Simulation summary

With r2SCAN, we obtain for Bi replacing Ge (Bi_Ge) in Y₄SiGeS₂ (I4̄m2) (substituted fraction x = 1/4) a ΔE_sub of 0.28 eV. Calculations on Ti replacing Nb (Ti_Nb) (site 1 of 2) in Nb₃Ni₅Sb₅ (C2) (substituted fraction x = 1/6) with PBEsol (remark: doubtful: it relaxed to a cell whose proportions differ from the given one's by over 8%) yield a ΔE_sub of -0.46 eV.